Computed values

According to optB88-vdW//rev-vdW-DF2, SiH3 adsorbed on (CH3)3CN-precovered Mo(110) with 2.9 (CH3)3CN per nm² (1.75 nm² cell) (remark: the same calculation in rev-vdW-DF2 missed its lab check on clean surfaces; an adsorbed state may be short-lived; the clean surface's cell may differ in width) has a ΔΔE_ads vs. clean surface (positive = weaker binding) of 0.18 eV.